DFT results

hybrid DFT (HSE06) gives AlLi3GeO5 [Pna21] an ε_inf of 2.70, a refractive index (RI) of 1.64, an optical anisotropy Δn of 0.021, a below-gap reflectance of 0.059 and an electronic contribution to the polarizability of 8.91 Å³ per formula unit. r2SCAN+rVV10 gives orthorhombic tantalum nickel selenide an enthalpy of formation of -0.83 eV per atom. DFT (r2SCAN) gives MoYN3 [P21/m] (T = 600 K) a cubic anharmonicity of the forces at classical thermal amplitudes as a percentage of the harmonic term of 19, a % of heat-carrying phonon scattering from 4ph processes of 7 and a percentage of κ_lat carried by phonon coherences of 5. r2SCAN and r2SCAN+rVV10 gives TaCu2AgSe4 [P-42m] a largest component of the Pockels tensor of 0.46 pm/V, a largest product of the cubed refractive index and the Pockels coefficient of 7.14 pm/V and a highest n³r normalized by the relative permittivity in the field direction of 1.10 pm/V.